Computed values

formula	symmetry	case	functional	remark	result
clean GaN(10-10)	-	neutral As atom on N's site, 1.32 nm² cell	r2SCAN+rVV10	-	Bader charge of the As atom (in the top atomic layer) -0.72 e; Bader charge of the As atom (in the second atomic layer) -0.86 e; Bader charge of the As atom (in the third atomic layer) -1.04 e; Bader charge of the As atom (in the fourth atomic layer) -1.00 e; Bader charge of the As atom (in the sixth atomic layer) -1.02 e
ordered Mg₀.₇₅Cd₀.₂₅Te	P4̄3m, no. 215	As interstitial defect (Asᵢ), an ordered alloy	r2SCAN+rVV10	the guest may have taken a host atom's site	Bader charge of the As atom (defect charge +3) 0.30 e
BiSbTe₃	P2/m, no. 10	As atom occupying a Bi lattice site (AsBi), an ordered alloy	r2SCAN+rVV10	-	Bader charge of the As atom (defect charge 0) 0.22 e